First-principles data

Li2HgSiS3Se in Cm by DFT (PBEsol) => heat of formation -0.84 eV/atom